β-Si3N4(0001) with 6.0 NH2 and 6.0 NH per nm², band of the rock of NH2 bonded to Si (2 modes per cell) at the reacting site after the step N-H* + Mo(NtBu)2(NMe2)2 → N-Mo(NtBu)2(NMe2)* + HNMe2, 1.5 nm² cell by PBEsol (remark: such values missed their lab check in r2SCAN+rVV10; the product may have lower forms) -> harmonic freq. (intensity-weighted avg.) 878 cm⁻¹
substrate-free Hf₀.₅Zr₀.₅O₂ film 6 cation layers thick, cut parallel to the (001) plane of the monoclinic P21/c crystal, alternate Hf and Zr planes, 2×1 cell, no passivation, 2 Y for Hf and 1 V_O per 53 Å² of cell area, dopants just beneath the outermost cation layer of the face with the lower vacuum level before doping by r2SCAN+rVV10 (remark: this method missed its lab check) -> energy of segregation from the film centre (negative if exothermic) -0.054 eV per Y
abstraction reaction Nb(CH₃O)₅ + O → Nb(CH₃O)₄(HCHO) + OH in the gas phase by transition-state theory with Eckart tunneling on PW6B95-D3(BJ)//ωB97X-D3(BJ) (remark: not checked against measurements; overstated, as the saddle lies below the reactants) -> log10 of the high-pressure-limit rate constant (cm³ molecule⁻¹ s⁻¹) at 100 °C -9.3, log10 of the high-pressure-limit rate constant (cm³ molecule⁻¹ s⁻¹) at 200 °C -9.3, log10 of the high-pressure-limit rate constant (cm³ molecule⁻¹ s⁻¹) at 300 °C -9.6, log10 of the high-pressure-limit rate constant (cm³ molecule⁻¹ s⁻¹) at 400 °C -9.9
m-O₂Zr, titanium–oxygen defect pair (Ti_Zr–Oᵢ), q = +2 by r2SCAN (remark: such values missed their lab check, which had only other elements) -> Zr 3d binding energy shift relative to defect-free bulk in the initial-state approximation (single atom 3.2 Å from the defect centre) 0.50 eV, Zr 3d binding energy shift relative to defect-free bulk in the initial-state approximation (single atom 3.3 Å from the defect centre) 0.53 eV, Zr 3d binding energy shift relative to defect-free bulk in the initial-state approximation (single atom 3.6 Å from the defect centre) 0.54 eV, Zr 3d binding energy shift relative to defect-free bulk in the initial-state approximation (single atom 3.8 Å from the defect centre) 0.38 eV
Si, gold–bismuth defect pair (AuSi–BiSi), spin-1/2 center with charge -1 and roughly C1 symmetry by r2SCAN on HSE06 geometries -> total spin population on the Au atoms 0.17 electrons, total spin population on the Bi atoms 0.01 electrons, total spin population on the Si atoms 0.82 electrons
pristine Ru(0001) surface, reaction RuCp2 → Ru(C5H5)* + C5H5* (dissociative adsorption), slab model with a 1.01 nm² lateral cell by RPBE//r2SCAN+rVV10 (remark: r2SCAN+rVV10 missed its lab check on barriers; a higher saddle may lie on the way; crowded by its periodic images; the saddle covers only a later part of the step; the saddle covers only part of the step; the saddle may be that of another motion) -> barrier for the reverse reaction 0.71 eV
Al₃GaP₄ in P-43m, cubic, potassium dopant on an aluminum site (KAl), alloy with an ordered atomic arrangement by DD-RSH-CAM -> E_ZPL (electron capture, initial charge 0) 1.29 eV, Franck-Condon shift d_FC for capture of an electron by a center of charge 0 0.18 eV, average phonon energy ⟨ħω⟩ for electron trapping at a defect of charge 0 29 meV, classical activation energy for non-radiative electron capture by a centre of charge 0 1.74 eV, PL peak position for radiative electron capture by the 0 charge state 1.11 eV, emission FWHM at 300 K for electron capture in charge state 0 0.24 eV
the reaction MoO2(acac)2* → MoO2(acac)* + acac* on Mo(110) precovered with 5.7 CH3 per nm², 1.75 nm² cell, acac: acetylacetonate by RPBE//rev-vdW-DF2 (remark: only an estimate, as no saddle converged) -> reaction barrier measured from the adsorbed reactant 1.71 eV, apparent activation energy relative to the gas-phase reactant 1.56 eV, transition-state energy relative to that on the clean surface, both referenced to the gas phase 4.07 eV